## Ba₂Co₃IrCu₂ in No. 6
GGA-PBEsol results
mixing enthalpy with respect to R3m BaIr₂Cu and R3m BaCo₂Cu: -23.99 meV atom⁻¹
isotropic Poisson ratio (VRH): 0.316
longitudinal sound speed in the polycrystalline material: 3.912 km s⁻¹
transverse acoustic velocity vT in polycrystalline form: 2.030 km s⁻¹
Debye temperature derived from elastic moduli: 249.4 K